Task: estimate the r2SCAN meta-GGA result for CoZn [P4/mmm].
Answer: formation energy 0.01 eV per atom